{"compound": "Cu3BiSe4", "space_group": "P-43m", "method": "rev-vdW-DF2", "mean density of states in a window of roughly ±0.2 eV centred on EF [states/eV per atom]": 0.619}
{"compound": "CdClI", "space_group": "C2/m", "method": "optB88-vdW", "electron effective mass [m₀]": 0.27}